formula	space group	theory	remark	E_form [eV/atom]	measured
In₃Al₃P₂N₃Sb	Pmm2	DFT-r2SCAN	-	-0.32	-
GaPd₅P	P4/mmm	DFT-PBEsol	-	-0.61	-
fluorite TiO2	Fm-3m	vdW-DF-C09	-	-3.17	TiO2 (phase not stated): formation enthalpy -944.7 kJ/mol (298 K)
AlFeMn	I4mm	DFT (LDA)	doubtful: it includes the strain energy of another functional's geometry	-0.29	-
ScMnPd6	P4/mmm	PET-OMat-S (machine-learned potential)	-	-0.54	-
Al₄AgNi₂	R3m	MACE-MPA-0 (machine-learned potential)	-	-0.18	-
ordered LaP₀.₅As₀.₅	P4/mmm	RPA@r2SCAN	-	-1.67	-
AlMnGe	I4mm	DFT-r2SCAN	-	-0.06	-
YIr2P2	P4/nmm	rMS-RPBEl	-	-0.98	-
In₄BP₂As₃	R3m	SCAN+rVV10	doubtful: it includes the strain energy of another functional's geometry	-0.07	-
Ba7In3O2	Cmmm	DFT-PBEsol	-	-1.14	-
In₂Ag₆Ni₃	C2/m	DFT-HSE06	-	0.10	-